DFT results

We ran r²SCAN+rVV10 on a freestanding sheet of ordered MoS1.5Te0.5 (remark: doubtful) and found that its electron affinity is 4.70 eV.
When Ta3W2Mo3 in Pmmm, #47 (+2% biaxial strain in the (001) plane) is calculated with DFT-PBEsol, the volume is 16.6 Å³ per atom.